Calculated properties

Formula, Space group, Case, Method, Result
trigonal Si2CGe, P3m1, -, DFT-PBE, a-axis length 3.460 Å; c-axis length 23.76 Å; D_calc 3.796 g/cm³; average nearest-neighbor distance 2.068 Å; minimum first-shell coordination distance d_min of Si 1.899 Å; d_max from Si to its first coordination shell 2.372 Å
TiBiFe2O6, R3, +1% biaxial strain in the (0001) plane, DFT-PBEsol, a-axis length 5.322 Å; c-axis length 13.88 Å; D_calc 6.796 g/cm³; average nearest-neighbor distance 1.992 Å; minimum first-shell coordination distance d_min of Fe 1.958 Å; d_max from Fe to its first coordination shell 2.173 Å
monoclinic tin tetrachloride, P2/c, -, r2SCAN+D3(BJ), a-axis length 6.306 Å; b-axis length 7.192 Å; c-axis length 6.182 Å; D_calc 3.257 g/cm³; average nearest-neighbor distance 2.396 Å; β (conventional cell) 108.7 deg
hexagonal IrAgGa6, P-6m2, under 4 GPa, DFT-PBEsol, a-axis length 4.379 Å; c-axis length 7.958 Å; D_calc 9.027 g/cm³; average nearest-neighbor distance 2.563 Å; minimum first-shell coordination distance d_min of Ir 2.528 Å; d_max from Ir to its first coordination shell 2.853 Å